Calculated properties

Compound, Space group, Case, Method, Remark, Result
coherent rutile TiO₂/HfO₂ multilayer with periodic (100) stacking, -, "alternating 2 and 2 cation planes, zero stress, space group Pc", HSE06 on r2SCAN+rVV10 geometries, not checked against measurements, calculated band gap 3.9 eV
α-cristobalite SiO₂(101) surface with a single-silanol density of 4.9 nm⁻², -, "reaction O-AlCl2* + H → O-AlCl* + HCl (ligand's removal by a hydrogen atom; following O-H* + AlCl3 → O-AlCl2* + HCl; the grafted Al is bonded to one O and one OH of the surface), lateral cell area of 1.63 nm²", r2SCAN+rVV10, -, zero-point correction to the activation barrier (from the adsorbed state) 0.06 eV; zero-point correction to the transition-state energy (relative to the separated reactants) 0.09 eV; zero-point correction to the adsorption energy before reaction 0.03 eV; zero-point correction to the reaction energy (from the separated reactants to the separated products) 0.12 eV
Rh(111) with an adatom, -, "reaction Rh* + 2 Hhfac(g) → Rh(hfac)2(g) + H2(g) at the added Rh atom (originally bonded to 3 Rh), A = 1.55 nm² per surface cell", RPBE//r2SCAN+rVV10, not checked against measurements; its electronic state is in doubt; r2SCAN+rVV10's magnetism here may be an artefact, overall reaction energy per atom removed 0.38 eV
NbSi₂, P6₂22, "anti-site disordering, S_LRO = 0.50, versus 1 for the ordered crystal and 0 for random site occupancy, static ions, orientational average", r2SCAN + Kubo-Greenwood on PBEsol geometries, not checked against measurements; the lattice partly rebuilt itself on relaxing; not fully relaxed, residual resistivity 208 μΩ cm
a 5-atom Al cluster on monolayer 1T-PtSe2, -, "lowest form found, unreacted with the surface", PBEsol, the same calculation in r2SCAN+rVV10 missed its lab check; rests on an intact structure that is metastable against reacting with the surface, binding energy per atom against isolated adatoms (positive if bound) 0.40 eV; energy to detach one atom as an isolated adatom 0.39 eV; energy per atom relative to the bulk metal 1.16 eV; binding energy per atom against free atoms (positive if bound) 2.65 eV; energy to split into adsorbed clusters of 3 and 2 atoms 1.10 eV
m-HfO₂, -, "hydrogen interstitial (Hᵢ), net spin moment: 1 μB for charge 0, 0 μB for charge -1", HISS, one charge is never the lowest (negative U); one vibration describes it poorly; such values missed their lab check, "Huang Rhys factor (charge 0, from the geometry of charge -1) 53; effective phonon energy (charge 0, along the 0/-1 configuration coordinate) 32 meV; Huang Rhys factor (charge -1, from the geometry of charge 0) 48; effective phonon energy (charge -1, along the 0/-1 configuration coordinate) 41 meV; emission width at 0 K (electron capture at charge 0) 0.61 eV"
lanthanum-doped wurtzite AlN (4.17% of cation sites), -, "zero stress, one Al₄₆La₂N₄₈ SQS supercell, best unconstrained minimum-energy path found for switching 48 f.u.", PBEsol, not checked against measurements, switching barrier 79.4 meV per formula unit
amorphous In-Ga-Zn oxide (In:Ga:Zn = 2:2:1), -, "Zn atom (bonded to 4 O at 1.92 to 2.07 Å), defect-free, quenched sample 1", LAK on r2SCAN geometries, such values missed their lab check; a learned potential made the glass, quadrupole coupling C_Q of ⁶⁷Zn 18.5 MHz
bare (0001)-oriented ruthenium surface, -, "C atom (in C8H20N2Si; bonded to N and 3 C; C-N 1.51 Å, C-C 1.52 to 1.53 Å) of reacted SiH2(NHtBu)2 (split into C8H21N2Si (on Ru) and H (on Ru)), coverage 0.63 × 10¹⁴ cm⁻²", r2SCAN+rVV10, other products may be lower, height above the adsorbate-free surface's top heavy atom 3.3 Å
SiO2 on Si0.75Ge0.25(001) strained to Si, -, Si atom (bonded to 3 O at 1.58 to 1.63 Å and 1 F at 1.59 Å; bonded to the added F; 4.4 Å into the amorphous SiO2 from the interface) at an O vacancy with added F (charge -1; 3.8 Å into the amorphous SiO2 from the interface) in a stack, r2SCAN ΔSCF on HSE06 geometries, atoms' shifts narrowly missed their lab check; one small model of the interface; the alloy is an ordered stand-in; the frozen core made Si's shifts 12% too large in test molecules, core-level Si 2p binding-energy shift (relative to the same atom without the defect) 0.06 eV
gas-phase reaction Si(NHtBu)(OMe)3 → Si(NH2)(OMe)3 + Me2C=CH2, -, -, CCSD(T)//PBE0-D3(BJ), not checked against measurements, activation enthalpy at 298 K (one step) 302.6 kJ/mol
vacant O site near the interface of amorphous Al₂O₃ on bixbyite-phase In₂O₃(001), -, "0.1 Å into the bixbyite In2O3 from interface 2, total charge +1, reaction: H in the O vacancy → the vacancy + H on a nearby anion", HSE06 + transition-state theory with a kT/h prefactor, one path at one site in one model; may include a change elsewhere in the stack; not checked against measurements, log10 of the zero-point-corrected forward rate per second (at 125 °C) -5.0; log10 of the zero-point-corrected forward rate per second (at 400 °C) 2.6; log10 of the zero-point-corrected reverse rate per second (at 125 °C) -9.6; log10 of the zero-point-corrected reverse rate per second (at 400 °C) -0.2